tetragonal Al-Hf compound Al₃Hf [#139], free-standing 1.88 nm thick (101) film, D022 structure, 21 atomic layers, both faces Al-terminated and cut 0.90 Å above the next Al layer, 300 K, current along [1-1-1] | PBEsol + non-self-consistent spin-orbit coupling on rescaled r2SCAN geometries (remark: not checked against measurements; partly reconstructed from the ideal cut) | ballistic conductance per unit width G/W: 8.87 G₀/nm | Sharvin conductance per unit area: 0.366 ×10¹⁵ S/m² | bulk-normalized ballistic conductance per area: 0.763 | bulk-normalized conductivity (CRTA, same τ as bulk): 0.611
cubic AuAl₂ (gold dialuminide) [#225], free-standing 1.06 nm thick (110) film, 5 atomic layers, 300 K, current along [1-10] | PBEsol + non-self-consistent spin-orbit coupling on rescaled r2SCAN geometries (remark: not checked against measurements) | ballistic-limit G/W (chemical potential shift Δμ = -0.2 eV): 8.68 G₀/nm | ballistic-limit G/W (chemical potential shift Δμ = -0.1 eV): 9.03 G₀/nm | ballistic-limit G/W (chemical potential shift Δμ = +0.1 eV): 7.65 G₀/nm | ballistic-limit G/W (chemical potential shift Δμ = +0.2 eV): 7.45 G₀/nm
cubic Ni (nickel) [#225], free-standing 2.94 nm thick (100) film, 17 atomic layers, 300 K, current along [011] | GGA-PBEsol (remark: not checked against measurements) | ballistic conductance per unit width G/W: 62.3 G₀/nm | Sharvin conductance per unit area: 1.64 ×10¹⁵ S/m² | bulk-normalized ballistic conductance per area: 0.862 | bulk-normalized conductivity (CRTA, same τ as bulk): 0.805 | relative contribution of the majority spin channel to the total ballistic conductance: 31 %
tetragonal NbAs (niobium monoarsenide) [#109], free-standing 1.13 nm thick (112) film, 10 atomic layers, unlike faces with the top one Nb-terminated, with 3.2 H atoms/nm² adsorbed in an ordered layer on the top face, 300 K, current along [11-1] | r²SCAN (remark: not checked against measurements; magnetic here, unlike the bulk, perhaps spuriously; functionals differ widely on its moments; very sensitive to the Fermi level) | ballistic-limit G/W (chemical potential shift Δμ = -0.2 eV): 1.63 G₀/nm | ballistic-limit G/W (chemical potential shift Δμ = -0.1 eV): 1.12 G₀/nm | ballistic-limit G/W (chemical potential shift Δμ = +0.1 eV): 1.72 G₀/nm | ballistic-limit G/W (chemical potential shift Δμ = +0.2 eV): 2.69 G₀/nm